crystal, space group, theory, remark, formation energy [eV atom⁻¹]
Mg2CdO3, #187, SCAN+rVV10, -, -2.31
ZrMo3C2N2, #47, DFT-PBEsol, -, -0.45
BeZnSe2, #31, PET-OMat-S (machine-learned potential), -, -0.74
PdAu5, #65, DFT-PBEsol, -, -0.06
WRu3Si4, R3, DFT (LDA), -, -0.53
Cd2PtO4, Pbam, DFT-PBEsol, -, -0.92
Lu4N2S2Se, #12, DFT (r2SCAN), -, -2.15
CsLaTe2O8, #164, BEEF-vdW, -, -1.67
La3YTe4F4, #10, hybrid DFT (HSE06), -, -2.80
Sc2GaAl2N5, I-4m2, DFT-PBEsol, -, -1.29
LiAlC2O6, #148, r²SCAN-L, -, -2.03
Mg2Cd4S5Se, #25, hybrid DFT (HSE06), -, -0.93
Zr6AuGa, #200, rSCAN, -, -0.38
WNbZrSnS8, #2, SG4, -, -0.83
Zr3Ti2NbN6, #156, DFT (r2SCAN), -, -1.77
NaGeNO, Pmmn, hybrid DFT (HSE06), -, -0.80
Hf2PdNi3Al2, #115, optB86b-vdW, -, -0.67
KPtO6I, #149, MACE-MPA-0 (machine-learned potential), -, -0.90
HgZn5S3Se3, #156, DFT (r2SCAN), -, -0.78
SrCuZn2In, Imm2, DFT (r2SCAN), -, -0.24
CdHg4S2Se3, #160, DFT (LDA), doubtful: it includes the strain energy of another functional's geometry, -0.26
LaNbSi3, #194, DFT (r2SCAN), -, -0.68
Hf3TiCN3, #221, DFT (LDA), -, -1.85
Hg2Cd2SeTe3, #42, DFT (LDA), -, -0.28